Formula	Case	Theory	Remark	ΔBE(O 1s) relative to the O mean in the defect-free film [eV]
a-InGaZnO4 at a low density of 5.53 g/cm³	O atom (of a hydroxyl; neighbours Zn at 2.01 Å (which has 4 O), Ga at 2.09 Å (5 O), In at 2.25 Å (6 O); H at 0.990 Å; 0.99 Å from the defect) at interstitial H (charge -1; as a hydroxyl; nearest metals Zn at 2.4 Å, Ga at 2.4 Å, Ga at 2.5 Å, Ga at 2.6 Å and In at 2.7 Å)	LAK ΔSCF on r²SCAN geometries	a learned potential made the glass; metals trap two of the electrons, and in HSE06 such forms are almost never as stable as charge +1; includes a lasting rearrangement of the glass; without the cell's charged background, about 0.2 eV higher per unit of positive charge	1.09